| Crystal | Theory | Calculated energy band gap [eV] | measured |
|---|---|---|---|
| rutile tin dioxide | G0W0 with spin-orbit coupling | 3.4 | band gap 3.6 eV (tetragonal) |